Simulation summary

[r2SCAN+rVV10] amorphous Si3N4 slab terminated by F (4.3 per nm²) and NH (4.3 per nm²), tricarbonyl(trimethylenemethane)ruthenium adsorbed, surface cell area 1.16 nm² (remark: one patch of a glass that a learned potential made; the slab has a lower form): shortest distance from the molecule's O to the surface's H = 2.23 Å, net Bader charge of the adsorbed molecule = 0.02 e
[r2SCAN+rVV10] a-SiO2 with a surface OH coverage of 4.1 per nm², tris(tert-butoxy)(hydroxy)silane adsorbed, surface cell area 1.45 nm² (remark: one patch of a glass that a learned potential made; the slab has a lower form): shortest distance from the molecule's O to the surface's H = 1.61 Å, net Bader charge of the adsorbed molecule = 0.08 e